First-principles data

We ran RPBE//r²SCAN+rVV10 on the reaction Zn-O-H* + AlMe3 → Zn-O-AlMe2* + CH4 (next cycle's ligand exchange; following O-H* + ZnMe2 → O-ZnMe* + CH4 and then O-ZnMe* + H2O → O-Zn(OH)* + CH4; the grafted Zn is bonded to one O and one OH of the surface) on (101) face of α-cristobalite (SiO<sub>2</sub>) bearing 4.9 single silanols (≡Si–OH) per square nanometre (1.63 nm² cell) (remark: not checked against measurements) and found that its reactant E<sub>ad</sub> (negative for exothermic adsorption) is -1.08 eV, its net energy change from isolated reactants to isolated products is -1.55 eV and its reaction energy ΔE<sub>r</sub> before product desorption, referenced to the separated reactants is -1.36 eV.